| Formula | Space group | Case | Method | Remark | Result |
|---|---|---|---|---|---|
| amorphous SiOCN with 11 at.% H (Si₄₀O₄₀N₁₈C₁₀H₁₄ model) | - | one Cl2 molecule, most favorable site in one cell, center to nearest glass atom 3.14 Å before insertion, shortest contact after insertion 2.52 Å for Cl–N | rev-vdW-DF2 on r2SCAN+rVV10 geometries | not checked against measurements; the glass is a bond-switching model; for the intact gas, which may also react with the glass | solution energy (from the free gas, negative if bound) -0.69 eV |
| TiC (titanium carbide) | Fm3̄m | ruthenium-for-titanium substitution (Ru_Ti) | PBEsol on r2SCAN geometries | not checked against measurements | solution energy (against bulk Ru and bulk Ti) 3.14 eV |
| OSG (SiCOH) with one methyl group per Si atom (modeled as Si₂₂C₂₂O₃₃H₆₆) | - | one Ne atom, most favorable site in one cell, center to nearest glass atom 2.37 Å before insertion, shortest contact after insertion 2.54 Å for Ne–H | rev-vdW-DF2 on r2SCAN+rVV10 geometries | not checked against measurements; the glass is a bond-switching model | solution energy (from the free gas, negative if bound) -0.09 eV |
| ZrC (zirconium carbide) | Fm3̄m | ruthenium-for-carbon substitution (Ru_C), Δμi ≤ 0 and vacancy E_f ≥ 0 as the only bounds on the rich limits, no limits from other compounds | r2SCAN | not checked against measurements | solution energy (Zr-rich, Ru from bulk Ru) 5.20 eV; solution energy (C-rich, Ru from bulk Ru) 6.35 eV |
| CH₂-bridged OSG (SiCOH) with CH₂ at 25% of the bridging sites (modeled as Si₃₂C₁₆O₄₈H₃₂) | - | one NO molecule, most favorable site in one cell, center to nearest glass atom 2.59 Å before insertion, shortest contact after insertion 2.57 Å for O–H | r2SCAN on r2SCAN+rVV10 geometries | not checked against measurements; the glass is a bond-switching model; the search can miss sites where the gas takes an electron or reacts; a lower site may be missing | solution energy (from the free gas, negative if bound) -0.12 eV |
| a-C:H network whose H atomic fraction is 36% (represented by C₉₆H₅₄) | - | one HCl molecule, at the minimum-energy site of one simulation cell, centre 2.35 Å from the closest atom of the guest-free glass, closest contact H···H = 2.25 Å | r2SCAN on r2SCAN+rVV10 geometries | not checked against measurements; the glass is a bond-switching model; for the intact gas, which may also react with the glass | solution energy (from the free gas, negative if bound) 0.00 eV |
| Si₄O₅N₂ glass | - | one Ar atom, most favorable site in one cell, center to nearest glass atom 2.66 Å before insertion, shortest contact after insertion 2.81 Å for Ar–O | r2SCAN+rVV10 | not checked against measurements; a learned potential made the glass | solution energy (from the free gas, negative if bound) -0.03 eV; zero-point correction to the solution energy 0.02 eV |
| Al₃Sc (scandium trialuminide) | Pm3̄m | zinc-for-scandium substitution (Zn_Sc) | r2SCAN | not checked against measurements | solution energy (against bulk Zn and bulk Sc) 2.92 eV |
| porous OSG (SiCOH) network of composition Si₂₇C₁₈O₄₅H₅₄ with three Si atoms for every two methyl groups | - | one He atom, most favorable site in one cell, center to nearest glass atom 2.74 Å before insertion, shortest contact after insertion 2.78 Å for He–H | r2SCAN+rVV10 | not checked against measurements; the glass is a bond-switching model | solution energy (from the free gas, negative if bound) -0.03 eV; zero-point correction to the solution energy 0.01 eV |
| an extra Ru atom in phosphosilicate glass with one P to eight Si | - | charge +2, Fermi level at mid-gap, mean over cells' lowest sites | r2SCAN+rVV10 on r2SCAN geometries | not checked against measurements; the glass is a bond-switching model | solution energy (against bulk Ru) 5.52 eV; solution energy (against a free Ru atom) -1.15 eV |
| TiAl₃ (titanium trialuminide) | I4/mmm | germanium-for-aluminum substitution (Ge_Al), most favorable crystallographically distinct site | RPBE on r2SCAN geometries | not checked against measurements | solution energy (against bulk Ge and bulk Al) -0.06 eV |
| Ni atom inserted into amorphous SiO₂ | - | -1 charge state, Fermi level at the middle of the gap, averaged over supercells using the most stable site in each | r2SCAN+rVV10 on r2SCAN geometries | not checked against measurements; a learned potential made the glass | solution energy (against bulk Ni) 4.62 eV; solution energy (against a free Ni atom) -0.23 eV |